Formula	Symmetry	Functional	Formation energy [eV per atom]
Rb2ZnCdOSe2	Cm	SevenNet-l3i5 (machine-learned potential)	-1.0
Cd2Mg2SSe3	P3m1	DFT-r2SCAN	-1.1